DFT results

CH<sub>3</sub>CH<sub>2</sub>I* → CH<sub>2</sub>CH<sub>2</sub>I* + H* on Ru(0001) with 2.9 trimethylenemethane units per nm² preadsorbed (1.02 nm² cell, tmm: trimethylenemethane) was studied in harmonic transition-state theory on rev-vdW-DF2 (remark: this method missed its lab check on clean surfaces' barriers; an adsorbed state may be short-lived; further bonds break past the saddle), where its log10 of the backward rate constant in s⁻¹ (300 °C, per site at unit coverages) equals 10.2.
the CuAl<sub>2</sub>(001) surface reaction AlH(CH<sub>3</sub>)<sub>2</sub>* → Al(CH<sub>3</sub>)<sub>2</sub>* + H* (θ phase, Al-terminated slab, 6.8 at./nm² of preadsorbed I) (lateral cell area: 1.46 nm²) was studied in harmonic transition-state theory on optB88-vdW//rev-vdW-DF2 (remark: the same calculation in rev-vdW-DF2 missed its lab check on clean surfaces' barriers; the surface itself rearranges; the layer rearranges into a higher form than its reference, and a lower one may exist), where its log10 of the backward rate constant in s⁻¹ (300 °C, per site at unit coverages) equals 3.3.
the reaction BH3* → BH2* + H* on Rh(211) precovered with 1.7 acac per nm² (1.78 nm² cell, acac: acetylacetonate) was studied in harmonic transition-state theory on rev-vdW-DF2 (remark: this method missed its lab check on clean surfaces' barriers; an adsorbed state may be short-lived), where its log10 of the backward rate constant in s⁻¹ (300 °C, per site at unit coverages) equals 8.2.